Task: estimate the r²SCAN+rVV10 result for a surface O atom (bonded to Si, and to Si of the adsorbate; 0.3 Å below the adsorbate-free surface's top heavy atom) beside the adsorbed product of the step O-Si(OEt)3* + O3 → O-Si(OEt)2(OCHMe-OOOH)* (earlier: Si(OEt)4 binds at O-H and loses OEt as EtOH) on low-cristobalite SiO$_{2}$ (101) facet terminated by single silanols at 4.9/nm² (coverage 0.61 per nm²) (remark: the product may have lower forms).
Answer: bond length d(O-Si) 1.62 Å and length of the O-Si bond to the adsorbed species 1.61 Å